{"compound": "zinc telluride (ZnTe)", "system": "point defect P(Zn), charge +1, no free-carrier scattering, 1e20 defects/cm³", "method": "HSE06 (partly with r2SCAN force constants) + T-matrix and Boltzmann transport", "remark": "the same calculation in r2SCAN missed its lab check on dopants that give free carriers; from a small supercell, whose images affect the defect strongly", "lattice thermal conductivity κL at room temperature in the mass-only approximation for defect scattering [W/mK]": 17.2}